[rSCAN] CaZn3F8 (space group Pm-3m) (remark: doubtful: it includes the strain energy of another functional's geometry): alloy formation enthalpy from the Fm-3m parent compounds CaF2 and ZnF2 = 33.43 meV per atom